DFT results

HSE06 hybrid DFT predicts that In2NbPO8 (Amm2) has a V/N of 13.5 Å³ per atom.
r2SCAN meta-GGA gives ScV<sub>2</sub>AlO<sub>6</sub> (R3, #146) a D(E) averaged from about 0.4 eV below to about 0.4 eV above E<sub>F</sub> of 0.386 states/eV per atom, a spin polarization around the Fermi energy of 100 % and a highest spin magnetic moment among all atomic sites of 1.676 μ_B.
PET-OMat-S (machine-learned potential) predicts that Cd2ZnS3 (Cc) has a V/N of 24.0 Å³ per atom.
DFT (PBEsol) predicts that a substitutional scandium impurity at the yttrium site (ScY) (8-fold site) in Y<sub>5</sub>Ge<sub>3</sub> (P6<sub>3</sub>/mcm, #193) (1 in 20) has a D(E) averaged from about 0.4 eV below to about 0.4 eV above E<sub>F</sub> of 0.659 states/eV per atom.
r2SCAN meta-GGA predicts that Ru<sub>5</sub>Rh (Cm, #8) has a lattice parameter along the a axis of 9.746 Å, a unit-cell edge length b of 2.702 Å, a c lattice constant of 6.339 Å, a theoretical density of 12.45 g/cc, a nearest-neighbor distance averaged over all atoms of 2.628 Å and an angle between the a and c axes of the conventional cell of 103.6 degrees.
PBEsol+D3 predicts that a neutral gallium vacancy (VGa) (site 3 of 6) in Ga<sub>6</sub>AlSb<sub>7</sub> (P1, #1) (28-atom cell, from the pure elements) (remark: doubtful: it includes the strain energy of another functional's geometry) has a formation energy of 2.20 eV.
r²SCAN+D4 gives LuOBr (R-3m) a calculated direct band gap of 4.478 eV.
TM gives the (10-10) ZrNb<sub>2</sub>CN<sub>2</sub> surface (P-3m1, #164) (10.9 Å film) a D(E) averaged from about 0.2 eV below to about 0.2 eV above E<sub>F</sub> of 0.366 states/eV per atom.
r²SCAN+rVV10 predicts that a substitutional cadmium impurity at the copper site (CdCu) (site 2 of 3) in Ni<sub>4</sub>Cu<sub>3</sub>Al<sub>7</sub> (Amm2, #38) (8.33% Cd) has a D(E) averaged from about 0.4 eV below to about 0.4 eV above E<sub>F</sub> of 0.269 states/eV per atom.
DD-RSH-CAM gives a substitutional bismuth impurity at the antimony site (BiSb) (site 2 of 3) in ScSb<sub>3</sub>Se<sub>3</sub>Te<sub>3</sub> (Cm, #8) (1 in 9) a calculated width of the largest electronic gap close to E<sub>F</sub> of 0.661 eV and a calculated HOMO-LUMO energy gap ΔE<sub>HL</sub> of 0.661 eV.
PBEsol+DMFT predicts that KNaMnH<sub>6</sub> (F-43m, #216) has a max. long-lived d moment (PM state) of 3.252 μ_B and a largest instantaneous d-electron local moment of 3.409 μ_B.
DFT (PBEsol) predicts that Nb<sub>9</sub>Pd<sub>25</sub>Ge<sub>2</sub> (Cm, #8) (close pair) has a D(E) averaged from about 0.4 eV below to about 0.4 eV above E<sub>F</sub> of 0.582 states/eV per atom and a pair interaction energy (negative = attractive) of 1.028 eV.
r2SCAN meta-GGA gives YCu<sub>2</sub>Zn (Pnma, #62) a ΔH<sub>f</sub> of -0.28 eV atom⁻¹.
DFT-LDA predicts that the (10-10) surface of Sc2Se (P63/mmc) (9.2 Å film) has an electron work function of 3.17 eV.
r2SCAN meta-GGA predicts that CuAg5Al9 (C2) has a V/N of 15.9 Å³ per atom.
HSE06 hybrid DFT predicts that a neutral yttrium-on-scandium antisite (YSc) in Y<sub>2</sub>Sc<sub>2</sub>BBr<sub>5</sub> (C2/m, #12) (30-atom cell, from the pure elements) (remark: doubtful: it includes the strain energy of another functional's geometry) has a formation energy of -0.19 eV.